{"formula": "single Ag impurity atom in a borosilicate glass of composition four B to 15 Si", "case": "in charge state 0, mean value across supercells", "xc": "r2SCAN+rVV10 on r2SCAN geometries", "remark": "not checked against measurements; the glass is a bond-switching model", "migration barrier over 10 Å from the lowest-energy site [eV]": 0.35}
{"formula": "an extra Ag atom in amorphous In2O3", "case": "charge +1, mean over cells", "xc": "DD-PBE0 on r2SCAN geometries", "remark": "not checked against measurements; a learned potential made the glass; a lower path may be missing", "migration barrier over 10 Å from the lowest-energy site [eV]": 1.77}
{"formula": "Co atom inserted into amorphous Sc2O3", "case": "in charge state 0, mean value across supercells", "xc": "r²SCAN", "remark": "not checked against measurements; a learned potential made the glass; a lower path may be missing", "migration barrier over 10 Å from the lowest-energy site [eV]": 1.74}
{"formula": "single Ir impurity in carbon-doped silicon oxide (SiCOH) with 25% CH2 bridging", "case": "in charge state 0, mean value across supercells", "xc": "DD-PBE0 on r2SCAN geometries", "remark": "not checked against measurements; the glass is a bond-switching model; a saddle is unconfirmed; a lower path may be missing", "migration barrier over 10 Å from the lowest-energy site [eV]": 3.10}
{"formula": "one additional Rh atom in a densified amorphous SiO2 network", "case": "in charge state 0, mean value across supercells", "xc": "PBEsol on r2SCAN geometries", "remark": "not checked against measurements; the glass is a bond-switching model", "migration barrier over 10 Å from the lowest-energy site [eV]": 1.18}
{"formula": "Mo atom inserted into amorphous TeO2", "case": "in charge state +3, mean value across supercells", "xc": "r²SCAN", "remark": "not checked against measurements; a learned potential made the glass; a lower path may be missing; a saddle is unconfirmed", "migration barrier over 10 Å from the lowest-energy site [eV]": 4.15}
{"formula": "Ni atom inserted into amorphous Zn2SiO4", "case": "in charge state +2, mean value across supercells", "xc": "HSE06 on r2SCAN geometries", "remark": "not checked against measurements; a learned potential made the glass", "migration barrier over 10 Å from the lowest-energy site [eV]": 2.50}
{"formula": "one additional Rh atom in normal-density a-SiO2 (bond-switching model)", "case": "in charge state 0, mean value across supercells", "xc": "r2SCAN+rVV10 on r2SCAN geometries", "remark": "not checked against measurements; the glass is a bond-switching model", "migration barrier over 10 Å from the lowest-energy site [eV]": 1.23}